CH2N_ads on tungsten (110) was studied in optB88-vdW//rev-vdW-DF2 (remark: the same calculation in rev-vdW-DF2 missed its lab check), where its E_f [CH4(g)/NH3(g)/H2(g) reference] equals -0.30 eV.
the gas-phase reaction Al(CH3CH(CH2)CH3)2Cp → Al(CH3CH(CH2)CH3)2 + Cp was studied in RPBE//PBE0-D3(BJ) (remark: not checked against measurements), where its heat of reaction, ΔH, at 298 K equals 264.7 kJ mol⁻¹.
Within r2SCAN meta-GGA, a defect pair of N at an interstitial site and Cl at the C position in 4H-silicon carbide (4H polytype, charge 0, Cs symmetry, atom: the defect's N, with 3 Si as neighbours) is found to have an ω_E (stiffest axis, all other atoms clamped) of 1041 1/cm, an Einstein-oscillator wavenumber ν̃_E for one atom vibrating along its second-stiffest axis in an otherwise rigid lattice of 695 1/cm and an Einstein wavenumber along the softest principal axis (all other atoms fixed) of 483 1/cm.
Within r2SCAN with semicore states, an O atom (bonded to 3 In and 1 Zn at 2.14 to 2.20 Å) in amorphous indium gallium zinc oxide with an atomic ratio of In:Ga:Zn = 3:1:2 (quenched structure 6, no defects) (remark: such values missed their lab check; a learned potential made the glass) is found to have a C_Q(¹⁷O) of -1.43 MHz.